Calculated properties

Cu2ZnGa (space group Fm-3m, No. 225) was studied in DFT (PBEsol), where its formation enthalpy equals -0.09 eV atom⁻¹.

TaSbO4 (space group Cc, No. 9) was studied in r2SCAN meta-GGA, where its formation enthalpy equals -2.42 eV atom⁻¹.

Within r2SCAN meta-GGA, lithium orthovanadate (Li3VO4) (space group P63mc, No. 186) is found to have a formation enthalpy of -2.55 eV atom⁻¹.

Within r2SCAN+rVV10, K2NiCl6 (space group Fm-3m) is found to have a formation enthalpy of -1.48 eV atom⁻¹.